{"compound": "the reaction Ta((CH3)3CN)(N(CH3)2)2(NH3)* → Ta((CH3)3CN)(N(CH3)2)2* + NH3* on N-terminated ε-TaN(10-11)", "method": "RPBE//rev-vdW-DF2", "intrinsic activation energy of the surface step, from the adsorbed reactant [eV]": 0.51}
{"compound": "clean Ru(0001) surface after uptake of 7.9 Cl atoms/nm²", "system": "reaction 1/2 Cl2(g) → Cl(surface), surface unit cell of 0.76 nm²", "method": "RPBE//r2SCAN+rVV10", "remark": "r2SCAN+rVV10 missed its lab check", "mean reaction energy between zero coverage and this coverage [eV]": -1.67, "average reaction energy from 5.3 per nm² to this coverage [eV]": -0.91}
{"compound": "Cr + Zr system (two neutral atoms in free space)", "system": "lowest state found, referenced to the free atoms", "method": "scalar-relativistic LDA", "remark": "not checked against measurements", "E_int at R = 0.6 Å [eV]": 894.7, "E_int at R = 0.7 Å [eV]": 518.9, "E_int at R = 0.8 Å [eV]": 293.1, "E_int at R = 0.9 Å [eV]": 167.0, "E_int at R = 1 Å [eV]": 96.42, "E_int at R = 1.1 Å [eV]": 55.47}
{"compound": "α-cristobalite SiO2(101) with 4.9 single silanols per nm²", "system": "F atom (in F2Si; bonded to Si; one of 2 alike) of reacted SiF2 (turned into F2HOSi (with OH from the slab, on Si)), coverage 0.61 per nm²", "method": "HSE06 ΔSCF on r2SCAN+rVV10 geometries", "remark": "its lab check passed, but had no case like this; other products may be lower", "F 1s binding energy (referenced to the vacuum level of the adsorbate-free surface, calibrated to one measured line) [eV]": 692.38}
{"compound": "*CH3C(C)CH2 → *CH3C(C)CH + *H on RuAl(100) (Al-terminated)", "method": "RPBE//rev-vdW-DF2", "intrinsic activation energy of the surface step, from the adsorbed reactant [eV]": 1.38}
{"compound": "silicon-rich a-SiN:H ([H] = 13 at.%, cell composition Si52N56H16)", "system": "reaction Si-Si + HF → Si-F + H-Si of one molecule with one Si-Si bond, representative site, bond length 2.34 Å, first shell of attacked Si: 3 N + 1 Si, first shell of leaving Si: 3 N + 1 Si at 94°, 101°, 129° to the bond", "method": "r2SCAN+rVV10", "remark": "the glass is a bond-switching model", "ΔE_ZPE (free gas + empty glass → pre-reactive complex) [eV]": 0.04}
{"compound": "gas-phase transition state leading from CH3C(O)OH and cyclic CH2SiH2CH2SiH2 to CH3SiH2CH2SiH2OC(CH3)O", "system": "singlet path; second reactant: a molecular model of a carbosilane ring of two Si; surface modeled: a low-k organosilicate", "method": "ωB97X-D3(BJ)", "breaking H–O bond length [Å]": 1.30, "Mayer bond order of the breaking H–O bond": 0.39, "breaking Si–C bond length [Å]": 2.06, "Mayer bond order of the breaking Si–C bond": 0.71, "d(H–C) of the forming bond [Å]": 1.36, "Mayer bond index for the forming H-C bond": 0.45}
{"compound": "wurtzite CoO(0001) with 5.7 bridging OH per nm² (a model of cobalt's native oxide)", "system": "bis(ethylcyclopentadienyl)ruthenium adsorbed on a full inhibitor layer of aniline (bound by aniline + OH* → C6H6N* + H2O; 3.6 per nm²), less one molecule per cell,, 1.40 nm² cell", "method": "optB88-vdW//r2SCAN+rVV10", "remark": "not checked against measurements; includes a rearrangement of the surface; the reference layer relaxed to a lower form; this method nearly closes the oxide's gap", "molecular adsorption energy (negative if bound) [eV]": -1.37}
{"compound": "amorphous InGaZnO4 (cooled at 270 K/ps)", "system": "O atom (of a hydroxyl; neighbours Zn at 2.01 Å (which has 5 O), In at 2.14 Å (5 O); H at 0.979 Å; 0.98 Å from the defect) at an O vacancy holding two H (charge +2; as one H on metal and a hydroxyl; the missing O was bonded to 2 In and 1 Ga; nearest metals Ga at 1.8 Å, In at 2.4 Å, Zn at 2.9 Å, In at 3.0 Å and In at 3.7 Å)", "method": "HSE06 ΔSCF on r2SCAN geometries", "remark": "a learned potential made the glass; without the cell's charged background, about 0.2 eV higher per unit of positive charge", "ΔBE(O 1s) relative to the O mean in the defect-free film [eV]": 1.23}
{"compound": "gas-phase dissociative electron attachment e⁻ + Sb(SiMe3) → Sb⁻ + SiMe3", "method": "CCSD(T)//ωB97X-D3(BJ)", "remark": "not checked against measurements", "thermochemical threshold E_th(0 K) [eV]": 1.23}
{"compound": "hydroxylated monoclinic ZrO2(-111), with 4.5 bridging OH per nm²", "system": "MoCl5 adsorbed on a full inhibitor layer of butylphosphonic acid (bound by BuPO3H2 + OH* → PC4H10O3* + H2O; 4.5 per nm²), less one molecule per cell,, 1.33 nm² cell", "method": "HSE06-D3(BJ)//r2SCAN+rVV10", "remark": "not checked against measurements; the reference layer relaxed to a lower form", "molecular adsorption energy (negative if bound) [eV]": -0.83}
{"compound": "AlMe2Cl adsorbed on TiN(111), with a full layer of O in the places of the next N, and H on one O in three", "system": "coverage 1.08 per nm², intact", "method": "vdW-DF2", "remark": "an idealized termination", "shortest adsorbate–surface Al–O distance [Å]": 1.94}